Calculated properties

Calculations on a sheet of ZrNCl (+1.5% uniaxial strain in its plane, at right angles to a shortest lattice vector, other dimensions held) with DFT-r2SCAN yield an E_vac − E_CBM of 4.77 eV.

Calculations on a sheet of Hf4Se3S5 (-2.4% biaxial strain in its plane) with RPBE yield an E_vac − E_CBM of 5.11 eV.

With rSCAN, we obtain for a two-dimensional crystal of CuBr (copper monobromide) (on the lattice of CuI) an E_vac − E_CBM of 3.44 eV.

With DFT-PBE, we obtain for a two-dimensional crystal of GaTe (gallium monotelluride) an E_vac − E_CBM of 3.87 eV.

Calculations on a sheet of Mo3SSe5 with DFT-r2SCAN (remark: doubtful) yield an E_vac − E_CBM of 3.97 eV.

With DFT-PBEsol, we obtain for a two-dimensional crystal of Ge2SSe (+2% biaxial strain in its plane) an E_vac − E_CBM of 3.51 eV.

With DFT-PBE, we obtain for a sheet of ScInS3 (remark: doubtful) an E_vac − E_CBM of 4.14 eV.

Calculations on a two-dimensional crystal of InS (indium(II) sulfide) with PBEsol+D3(BJ) yield an E_vac − E_CBM of 4.37 eV.

With revPBE, we obtain for a sheet of MoSeTe (+1.5% uniaxial strain in its plane, at right angles to a shortest lattice vector, other dimensions held) (remark: doubtful) an E_vac − E_CBM of 4.28 eV.

Calculations on a two-dimensional crystal of MoO3 (molybdic oxide) (+2% biaxial strain in its plane) with DFT-PBEsol yield an E_vac − E_CBM of 6.64 eV.

With DFT-r2SCAN, we obtain for a two-dimensional crystal of GeBi2Te4 (remark: doubtful) an E_vac − E_CBM of 4.62 eV.

With MS2, we obtain for a sheet of Bi2Te2Se (+1% biaxial strain in its plane) (remark: doubtful) an E_vac − E_CBM of 5.08 eV.